Computed values

1. PuBr3F (space group P1): r²SCAN+rVV10 electron DOS mass m_de 14 m₀, effective DOS N_c (T = 300 K) 1.3e+21 cm⁻³, energy separation to the next conduction band of the same spin 0.04 eV, E_CBM(opposite spin) − E_CBM 1.20 eV, effective hole mass 3.1 m₀, density of states effective mass of holes 4.1 m₀
2. BaP8 (space group P-1): r2SCAN electron DOS mass m_de 1.2 m₀, effective DOS N_c (T = 300 K) 3.2e+19 cm⁻³, splitting between the lowest and second-lowest conduction bands 0.17 eV, effective hole mass 0.89 m₀, density of states effective mass of holes 1.6 m₀, valence band effective density of states N_v at 300 K 5.1e+19 cm⁻³